Task: estimate the r2SCAN+D3(BJ)-ATM result for RbPtO6I (space group P312) (remark: doubtful).
Answer: effective mass of electrons 1.92 m_e

Task: estimate the GW (G₀W₀@PBEsol) result for Sr2HfZrO6 (space group I4/m).
Answer: calculated energy gap 5.62 eV

Q: What does rSCAN give for Mg3Pt2Cu (space group P4/mmm)?
A: The V/N is 15.3 Å^3/atom.

Q: What does PET-OMat-S (machine-learned potential) give for CaZn3Ga (space group I4mm)?
A: The frequency of the lowest Γ-point optical mode (negative values denote imaginary frequencies) is 59.98 1/cm.

Q: What does DFT-PBEsol give for Cs4BeAs2 (space group R-3m)?
A: The harmonic mean of the directional hole effective masses is 1.065 m_e, the VRH shear modulus G is 6.52 GPa, the VRH-averaged elastic modulus E is 16.94 GPa, the elastic constant C11 is 24.17 GPa and the elastic constant C12 is 11.35 GPa.

Q: What does MS1 give for γ′-NbCo3?
A: The V/N is 11.6 Å^3/atom.

Experiment gives unstrained MgTe (β, wurtzite, P63mc) a band gap of 3.49 eV (direct).
Q: What does revPBE0 give for wurtzite MgTe (space group P63mc) (+4.5% shear strain between [11-20] and [1-100])?
A: The calculated energy gap is 3.95 eV.

Measurements on SnO2 (P42/mnm) find a band gap of 3.5 eV (rutile).
Task: estimate the GW (G₀W₀@r2SCAN) result for rutile SnO2 (space group P4_2/mnm).
Answer: calculated energy gap 3.03 eV

Task: estimate the DFT-PBEsol result for Li2NiO2 (space group P-3m1).
Answer: net magnetization 0.40 μB per atom

Q: What does DFT-PBEsol give for In2SeS (space group Pmn21) (remark: doubtful: it relaxed to a cell whose proportions differ from the given one's by over 8%)?
A: The transverse elastic wave velocity in the polycrystal is 1.853 km/s and the elastic Debye temperature θD is 211.1 K.

Task: estimate the DFT (LDA) result for HfV2S6 (space group P-31m).
Answer: DOS near EF (about ±0.2 eV) 0.637 states/eV per atom, spin polarization ratio near the Fermi energy 47.81 % and maximum site-projected spin moment 0.814 Bohr magnetons

Task: estimate the DFT (LDA) result for Ga2AlSbTe3 (space group Cm) (remark: without LO-TO splitting).
Answer: ω_max(Γ) 359 1/cm

Q: What does WC give for Zn3GeN (space group Pm-3m)?
A: The calculated energy gap is 0.00 eV.

Task: estimate the r2SCAN+D3(BJ)-ATM+SOC result for BaScAgS2Se (space group Cmcm) (at 2 GPa).
Answer: V/N 22.9 Å^3/atom

Q: What does TM give for RuNiIr (space group I4mm) (on the lattice of RuNiCu)?
A: The DOS near EF (about ±0.2 eV) is 1.221 states/eV per atom and the ⟨vF⟩ is 3.999 10⁵ m/s.

Q: What does TASK give for epsilon-TiO?
A: The DOS near EF (about ±0.2 eV) is 0.095 states/eV per atom.